Formula; Space group; System; Functional; Remark; Result
Sr2Mn4PbSi3; Amm2; -; PET-OMat-S (machine-learned potential); without LO-TO splitting; highest zone-center phonon 347 cm-1
CaAg6Ge2; P4/mmm; -1% (001) biaxial strain; HSE06; -; calculated band gap 0.0 eV
Ta2Fe3Co; R-3m; parallel spins; PBEsol+SOC; -; "density of states within about 0.2 eV of the Fermi level 1.317 states/eV per atom; largest spin moment on one atom 1.112 μB; largest orbital moment on one atom, in size 0.068 μB"
Be3Hg3SeTe5; P3m1; [0001] axis strained uniaxially by +1%; PBEsol; -; volume 27 Å³/atom
Hf2WAl2Ga; C2/m; -; PBEsol+SOC; -; density of states within about 0.2 eV of the Fermi level 0.660 states/eV per atom
W2MoVTe8; P3m1; -; rev-vdW-DF2; -; magnetic moment 0.1 μB/atom
In2Te; Cmcm; -; r2SCAN; -; volume 31 Å³/atom
TaSn3S8; P-3m1; -; LDA; -; density of states within about 0.4 eV of the Fermi level 0.191 states/eV per atom
CH4N2O; P2_12_12; under an applied pressure of 2 GPa; rVV10; -; hole mass (harmonic mean over directions) 3.791 m_e
PbSi7C2; Cm; -; rVV10; -; density of states within about 0.2 eV of the Fermi level 0.057 states/eV per atom
Ba2CoAuN2; Pmmm; -; r2SCAN; -; volume 20 Å³/atom
FeCuO3; R-3; -; PBEsol; -; magnetic moment 0.0 μB/atom
tetragonal BaCu2S2; -; [110] axis strained uniaxially by -1.5%; r2SCAN; -; "energy relative to the unstrained cell 0.939 meV/atom; uniaxial stress, positive in tension -1.021 GPa"
TiV3Mn4; Pmmm; -; PBEsol; -; volume 12 Å³/atom
MoAu3Te4; P-43m; -; LDA; -; calculated band gap 0.0 eV
Fe3Pt2; P-3m1; -; MACE-MPA-0 (machine-learned potential); -; "elastic constant C44 20.28 GPa; Poisson's ratio (Hill average) 0.436; longitudinal speed of sound in a polycrystal 4.134 km/s; transverse speed of sound in a polycrystal 1.395 km/s; elastic Debye temperature 187.8 K"
CsNaBi3; Fmmm; -; PBEsol; -; volume 41 Å³/atom
AgHg2InSe4; Fmm2; -; HSE06; -; calculated band gap 0.4 eV
CsRbIrCl4Br2; I-4m2; -; AM05; -; "spin polarisation near the Fermi level -63.52 %; largest spin moment on one atom 0.575 μB"
yttrium monocarbide; Cmcm; -; HSE06; -; "density of states within about 0.2 eV of the Fermi level 0.307 states/eV per atom; mean Fermi velocity 6.603 10⁵ m/s"
quartz (silicon dioxide); P3_221; applied [11-20]–[0001] shear of +3.6%; PBEsol; -; "median energy of the optical transitions 12.79 eV; energy relative to the unstrained cell 2.743 meV/atom; shear stress 1.874 GPa"
Ru2RhNi2Ga5; R-3m; [0001] axis strained uniaxially by -0.5%; LDA; -; volume 13 Å³/atom
Zr3TiC2Sn2; P3m1; -; SOGGA11; -; formation energy -1.0 eV/atom
Y2CoIr2Pd; C2/m; -; MACE-MPA-0 (machine-learned potential); not the ground state; lowest optical phonon at the zone centre (negative if imaginary) 62.60 cm⁻¹